splitting of adsorbed SiHI<sub>3</sub> into adsorbed SiHI<sub>2</sub> and one iodine adatom on the silicon-terminated (10-11) plane of hexagonal MoSi<sub>2</sub> by harmonic transition-state theory on RPBE//rev-vdW-DF2 (remark: the saddle is mainly another motion than the bond's breaking; further bonds break past the saddle) -> log10 of the reaction probability per collision from the gas (300 °C) -10.6
reaction Ru(cymene)(chd)* → Ru(cyclo[C(C(CH3)2)CHCHC(CH3)CHCH])(chd)* + H* on Ru(0001) precovered with 0.6 cymene per nm², 1.59 nm² cell, chd: 1,3-cyclohexadiene, cymene: p-cymene by harmonic transition-state theory on optB88-vdW//rev-vdW-DF2 (remark: the same calculation in rev-vdW-DF2 missed its lab check on clean surfaces' barriers; any barrier to entering the layer is left out; may be too fast, as any rise to the separated fragments isn't counted) -> log10 of the reaction probability per collision from the gas (300 °C, if the layer doesn't block it) 0.0
the reaction Ir(EtCp)(cod)* → Ir(cod)* + (EtCp)* on Ir(111) precovered with 0.6 (EtCp) per nm², 1.61 nm² cell, cod: 1,5-cyclooctadiene by harmonic transition-state theory on optB88-vdW//rev-vdW-DF2 (remark: the same calculation in rev-vdW-DF2 missed its lab check on clean surfaces' barriers; a lower path, on which other bonds change too, may exist; any barrier to entering the layer is left out; the saddle is mainly another motion than the bond's breaking; may be too fast, as any rise to the separated fragments isn't counted) -> log10 of the reaction probability per collision from the gas (300 °C, if the layer doesn't block it) -1.7
reaction HCl* → Cl* + H* on Si-terminated C54-TiSi2(111) precovered with 10.3 Cl per nm², slab cell with a surface area of 1.36 nm² by harmonic transition-state theory on rev-vdW-DF2 (remark: this method missed its lab check on clean surfaces' barriers; the layer has a lower arrangement that the search missed; the surface itself rearranges; counts from the reactant's rearranged layer; may include a further rebuilding of the surface; the saddle is mainly another motion than the bond's breaking) -> log10 of the reaction probability per collision from the gas (300 °C, if the layer doesn't block it) -6.9